Simulation summary

Within DFT-PBEsol, Fe (Im-3m) (in tension along [100], other stresses relaxed) is found to have a minimum Fe–Fe distance at maximum stress among atoms that are neighbors in the unstrained crystal of 2.48 Å and a d_max(Fe–Fe) at peak stress over the neighbour pairs of the undeformed lattice of 3.31 Å.